{"compound": "M-type LuTaO4", "space_group": "C2/c", "system": "(010) surface, 10.9 Å film", "method": "SevenNet-l3i5 (machine-learned potential)", "γ_surf [J/m^2]": 1.29}
{"compound": "ScIn3Si4O14", "space_group": "C2", "method": "HSEsol", "remark": "doubtful: it includes the strain energy of another functional's geometry", "E_mix (ref. In2Si2O7 and Sc2Si2O7, both C2/m) [meV per atom]": 2.374}
{"compound": "GaAl5P6", "space_group": "Pm, No. 6", "system": "Se_{P} (site 6 of 6), 1 in 12", "method": "DFT-PBEsol", "a [Å]": 6.716, "length of lattice vector b [Å]": 3.876, "c [Å]": 9.455, "average nearest-neighbor distance at the 4-coordinate dopant site [Å]": 2.518, "change in cell volume per atom [%]": 0.473}
{"compound": "ZrSeTe", "space_group": "P3m1", "system": "neutral H interstitial, 27-atom cell, from the pure elements", "method": "MACE-MPA-0 (machine-learned potential)", "remark": "doubtful: it includes the strain energy of another functional's geometry", "E_f [eV]": 0.45}
{"compound": "trigonal Te", "space_group": "P3121", "system": "(10-11) surface, 14.8 Å film", "method": "TPSS", "work function Φ [eV]": 5.20, "measured": "Te (P3121): work function = 4.7 eV (contact potential)"}
{"compound": "half-Heusler TiPtGe", "system": "(110) slab, 4.2 Å film", "method": "DFT-PBE", "valence band maximum below the vacuum level [eV]": 4.27}
{"compound": "HgZrS3", "space_group": "R-3c, No. 167", "system": "(11-20) slab, 13.2 Å film", "method": "DFT-PBEsol", "valence band maximum below the vacuum level [eV]": 6.17}
{"compound": "Ta2WMoS8", "space_group": "P1, No. 1", "method": "r2SCAN+D3(BJ)", "remark": "doubtful", "DOS within ~0.4 eV of EF [states/eV per atom]": 0.373}
{"compound": "TaNb2Al9", "space_group": "Immm", "method": "vdW-DF-cx", "DOS within ~0.4 eV of EF [states/eV per atom]": 0.177}
{"compound": "alpha-AgGaO2", "space_group": "R-3m", "system": "(11-20) surface, 4.5 Å film", "method": "DFT-PBEsol", "E_vac − E_CBM [eV]": 4.43}
{"compound": "MgZnSSe", "space_group": "I212121", "method": "PET-OMat-S+D3(BJ) (machine-learned potential)", "E_mix (ref. Zn2SSe and Mg2SSe, both P-4m2) [meV per atom]": 9.943}
{"compound": "SnGeBr2I2", "space_group": "P2/m", "system": "sheet, 2 layers", "method": "rVV10", "average nearest-neighbour interatomic distance [Å]": 2.974, "thickness excluding van der Waals radii [Å]": 10.59, "average interlayer spacing [Å]": 6.662}
{"compound": "AgReO4 scheelite", "system": "(001) slab, 5.8 Å film", "method": "HSEsol", "valence band maximum below the vacuum level [eV]": 8.70}
{"compound": "β-Ga2O3", "space_group": "C2/m, No. 12", "system": "(100) slab, 18.2 Å film", "method": "HSE06@PBE", "theoretical minimum direct band gap [eV]": 3.658, "measured": "bulk Ga2O3 (β, C2/m): smallest direct gap = 4.9 eV (ARPES)"}
{"compound": "zinc-blende ZnS", "space_group": "F-43m", "system": "(110) surface, 3.8 Å film", "method": "WC", "remark": "doubtful: it includes the strain energy of another functional's geometry", "γ_surf [J/m^2]": 0.41}
{"compound": "SnSb2Se2Te2", "space_group": "R3m, No. 160", "method": "DFT (LDA)", "remark": "without LO-TO splitting", "highest-frequency Γ mode without LO–TO splitting [cm-1]": 181}
{"compound": "B2 RuAl", "space_group": "Pm-3m, No. 221", "system": "(110) slab, 6.4 Å film", "method": "r2SCAN+D3(BJ)+SOC", "DOS within ~0.2 eV of EF [states/eV per atom]": 0.856}
{"compound": "Si3Ge2Sn", "space_group": "P3m1, No. 156", "system": "neutral Ge_{Si} (next to 1 Ge and 3 Sn), 24-atom cell, from the pure elements", "method": "DFT-r2SCAN", "remark": "doubtful: it includes the strain energy of another functional's geometry", "E_f [eV]": -0.09}
{"compound": "LiAlO2", "space_group": "P4_12_12, No. 92", "system": "(001) slab, 4.7 Å film", "method": "rigid-ion Morse (force field)", "γ_surf [J/m^2]": 2.00}
{"compound": "HfTi2N3", "space_group": "I4/mmm, No. 139", "method": "WC", "DOS within ~0.2 eV of EF [states/eV per atom]": 0.357}
{"compound": "CoNiAl2", "space_group": "P4/mmm", "system": "Pt substituting for Co, 12.5% Pt", "method": "DFT-PBE", "DOS within ~0.4 eV of EF [states/eV per atom]": 0.551}
{"compound": "ordered InP0.5Sb0.5", "space_group": "R-3m, No. 166", "system": "(11-20) slab, 6.0 Å film", "method": "DFT-r2SCAN", "remark": "doubtful: it includes the strain energy of another functional's geometry", "γ_surf [J/m^2]": 0.60}
{"compound": "ordered Zr0.25Ti0.75S2", "space_group": "Cm, No. 8", "method": "DFT-PBEsol", "average distance d_avg from S to the 3 nearest atoms [Å]": 2.439}
{"compound": "Zn2SnGeO6", "space_group": "R3, No. 146", "system": "neutral Sn_{Zn} (site 2 of 2), 40-atom cell, from the pure elements", "method": "DFT-PBEsol", "E_f [eV]": 2.23}